DFT results

| Formula | Symmetry | Theory | Remark | Bulk modulus [GPa] |
|---|---|---|---|---|
| TaOsSb | F-43m | PET-MAD-S 1.6+D3(BJ) (machine-learned potential) | - | 194 |
| Sc4S5Se | C2/m | SevenNet-0 (machine-learned potential) | - | 42 |
| TiV3C2P2 | P3m1 | PBEsol | - | 233 |
| Au2ZnAl2 | Pmmn | PBEsol | - | 120 |
| BaHfAs2 | P63/mmc | PET-OMat-S (machine-learned potential) | - | 64 |
| Ti3RhPt2 | P4/mmm | PET-OMAD-S (machine-learned potential) | - | 191 |
| Ga4AlIn3As6Sb2 | Cm | PET-MAD-S 1.6 (machine-learned potential) | - | 56 |
| TlAsTe2 | R-3m | SevenNet-l3i5 (machine-learned potential) | - | 29 |
| Ca2AuP | Cm | r2SCAN | - | 40 |
| MgZn3Ga2P2N8 | P1 | PBEsol | - | 186 |
| HfZrTi2As2 | Cmcm | PET-MAD-S 1.6 (machine-learned potential) | - | 124 |
| InGa5NP4As | R3 | PET-OMAD-S (machine-learned potential) | - | 82 |
| SrPdIn3Ga | Cm | r2SCAN | - | 58 |
| Ta3NbW4 | Pmmm | HSE06 | - | 260 |
| Nb5B2P | I4/mcm | PBEsol | - | 245 |
| Zn3Si2GeC3S3 | P31m | PBEsol | - | 130 |
| SrZnGa3 | Fmm2 | r2SCAN | - | 57 |
| Si2Te3S | P1 | rev-vdW-DF2 | - | 13 |
| ZrPdHg2 | P4/mmm | PBEsol | - | 125 |
| LuScGe2 | Pm | PBEsol | - | 95 |
| Ta5WMo4 | P4/mmm | SevenNet-l3i5 (machine-learned potential) | - | 238 |
| YScS3 | Cmcm | PET-OMat-S (machine-learned potential) | - | 81 |
| SrMgGa | Pnma | PET-OMat-S (machine-learned potential) | - | 31 |
| Sn5Si3Ge8 | Pm | optB88-vdW | - | 48 |
| VMo8 | I4/mmm | PBEsol | - | 272 |
| NaLiBe2P2 | P-3m1 | r2SCAN | - | 56 |
| Ca2GeP2 | Cmc21 | MACE-MPA-0 (machine-learned potential) | doubtful: the cell is unstable against strain in DFT | 52 |
| wurtz-stannite Ag2CdSiS4 | - | MACE-MPA-0 (machine-learned potential) | - | 52 |
| Zr4Rh4Sb3As | P-43m | r2SCAN | - | 151 |
| Hf2TiC2 | C2/m | PET-OMat-S (machine-learned potential) | - | 172 |
| BaCaAs2 | P-6m2 | MACE-MPA-0 (machine-learned potential) | - | 35 |
| Ca6Zn5Ga | Cmmm | PET-OMat-S (machine-learned potential) | - | 32 |